Simulation summary

baddeleyite-type hafnium(IV) oxide, nearest-neighbor La(Hf)–N(O) pair, charge -1, spin 1/2, on the O site with 4 Hf at a mean 2.20 Å, about C1 symmetry, nucleus: Hf with 6 O at 2.05 to 2.24 Å and 1 N at 2.24 Å, 2.24 Å from the atom with the most spin | r2SCAN on HSE06 geometries (remark: this charge is never the stable one; the isotropic part lacks core polarization) | isotropic component of the ¹⁷⁷Hf hyperfine tensor -19.7 MHz | ¹⁷⁷Hf dipolar HFC A_dip (A∥ = A_iso + 2A_dip) -1.03 MHz
(0001) surface of β-Si3N4 with 6.0 NH2 nm⁻² and 6.0 NH nm⁻², etch step (*N)2(*NH)Si(NH2) + HF(g) + H2O(g) → (*N)(*NH)SiF(NH2) + *NH + H2O(g) (HF breaking the Si-N back bond (to *N), with H2O as the proton's relay), in-plane supercell area: 1.50 nm2 | r2SCAN+rVV10 | length of the Si–F bond formed in the reaction, in the product geometry 1.63 Å | length of the N–H bond formed in the reaction, in the product geometry 1.01 Å
RhH(CO)4 on O-precovered Rh(111) (7.9 O/nm²), periodic surface cell of 1.01 square nanometres | optB88-vdW//rev-vdW-DF2 (remark: the same calculation in rev-vdW-DF2 missed its lab check on clean surfaces; a ligand is bound by another atom than usual; the layer rearranges into a higher form than its reference, and a lower one may exist; an adsorbed state may be short-lived; it may split as it lands; the search may have missed a lower arrangement of the layer) | adsorption energy ΔE_ads (exothermic negative) -1.59 eV
Mg/Ti co-substituted wurtzite AlN with cation-site fractions of 16.7% Mg and 16.7% Ti, biaxially strained (+2%) (0001) film, single Al32Mg8Ti8N48 SQS, coherent polarization reversal through the layered hexagonal phase | r2SCAN+rVV10 | average anion displacement during polarization switching, measured against the cations 1.018 Å | effective charge per anion over the polarization reversal path -3.09 e
α-cristobalite SiO2(101) surface with 4.9 single silanol groups/nm², reaction O-GaMe2* + MeNH2 → O-GaMe(NHMe)* + CH4 (co-reactant's ligand exchange; following O-H* + GaMe3 → O-GaMe2* + CH4; the grafted Ga is bonded to one O and one OH of the surface), computational cell spanning 1.63 nm^2 | r2SCAN+rVV10 (remark: this method missed its lab check on barriers) | energy barrier relative to the adsorbed reactants 1.29 eV | saddle-point energy relative to the reactant asymptote 0.09 eV | ΔE‡_rev (adsorbed products → TS) 0.49 eV
hydroxylated Al2O3(0001) of the α phase, with 15.3 bridging OH groups per nm², reaction O-H* + BEt3 → O-BEt2* + C2H6 (first ligand exchange), computational cell spanning 1.37 nm^2 | HSE06-D3(BJ)//r2SCAN+rVV10 (remark: not checked against measurements; other bonds change too) | ΔE from infinitely separated reactants to infinitely separated products -1.30 eV | energy of reaction with all products still adsorbed, relative to the isolated reactants -1.61 eV | energy required to desorb the gaseous product 0.31 eV
amorphous In-Ga-Zn oxide (In:Ga:Zn = 2:1:1), O atom (of those within 4 Å) whose 1s level changes most at an O vacancy (charge 0) | LAK with a full core hole on r2SCAN geometries (remark: such values missed their lab check; a learned potential made the glass; some sites may ionize in a larger cell; some sites include a lasting rearrangement of the glass) | O K-edge absorption centroid (528–548 eV, 1 eV broadening, calibrated to the measured ZnO peak, minimum over 33 sites) 537.81 eV | O K-edge absorption centroid (528–548 eV, 1 eV broadening, calibrated to the measured ZnO peak, maximum over 33 sites) 539.03 eV | 1σ scatter in the centre of gravity of the oxygen K-edge absorption among 33 sites 0.28 eV | normalized first moment of the O K-edge XAS (528 to 548 eV, 1 eV broadening, aligned to the measured ZnO peak), averaged across the 4 sites with bonds to 2 In and 1 Ga 538.62 eV | centroid of the O K-edge X-ray absorption spectrum between 528 and 548 eV, broadened by 1 eV, aligned to the experimental peak of ZnO and averaged over the 6 sites where O is coordinated by 2 In, 1 Ga and 1 Zn 538.36 eV
a-In–Ga–Zn–O with cation ratio In:Ga:Zn = 5:1:6, Zn atom (bonded to 5 O at 2.02 to 2.35 Å), defect-free, melt-quenched sample 5 | r2SCAN (remark: such values missed their lab check; a learned potential made the glass; the sign means little, as η is near 1) | ⁶⁷Zn quadrupole coupling constant (C_Q) -13.8 MHz | electric field gradient asymmetry parameter 0.99
amorphous In-Ga-Zn oxide (In:Ga:Zn = 3:2:1), O atom (bonded to 3 In and 1 Zn; 3.34 Å from the defect) at interstitial H (charge -1; as a hydroxyl; nearest metals Zn at 2.4 Å, Ga at 2.4 Å, Ga at 2.5 Å, Ga at 2.7 Å and In at 2.9 Å) | HSE06 on r2SCAN geometries (remark: such values missed their lab check; a learned potential made the glass; metals trap two of the electrons, and in HSE06 such forms are almost never as stable as charge +1; includes a lasting rearrangement of the glass) | NQCC C_Q for ¹⁷O 1.85 MHz
Zr at the coincidence interface of Ru(0001) with Ta-terminated WC-type TaN(0001), substituting on the most open Ru site, one solute atom per 1.01 nm², matched at 16:13 surface cells, rotated by 13.9°, TaN strained by 2.2% and 2.2% | r2SCAN (remark: not checked against measurements; an idealized interface, with no sites tried inside the TaN) | solute binding energy relative to a substitutional site in bulk Ru, negative if bound 0.06 eV
wurtzite aluminium nitride in No. 186, nearest-neighbor S(N)–Zr(Al) pair, charge 0, spin 1, about C3v symmetry, nucleus: S with 3 Al at 2.19 Å and 1 Zr at 2.43 Å, part of the defect, 2.43 Å from the atom with the most spin | HSE06 (remark: the isotropic part lacks core polarization) | ³³S HFC tensor principal component (smallest in magnitude) -10.6 MHz | intermediate-magnitude principal value of the ³³S hyperfine tensor -10.6 MHz | sulfur-33 hyperfine interaction principal value of greatest magnitude -12.4 MHz
a-In–Ga–Zn–O with cation ratio In:Ga:Zn = 5:1:3, In atom (with a share of the trapped electrons; neighbours O at 2.16, 2.29, 2.31, 2.32 and 2.43 Å; nearest metal In at 2.92 Å; 1.91 Å from the defect) at an O vacancy holding one H (charge -1; as H on metal; the missing O was bonded to 4 In; nearest metals In at 1.8 Å, In at 1.9 Å, In at 2.1 Å, In at 2.8 Å and Ga at 3.7 Å) | r2SCAN ΔSCF (remark: not checked against measurements; a learned potential made the glass; it may ionize in a larger cell; metals trap two of the electrons, and in HSE06 such forms are almost never as stable as charge +1; without the cell's charged background, about 0.2 eV higher per unit of positive charge) | ΔBE(In 3d) relative to the In mean in the defect-free film -0.39 eV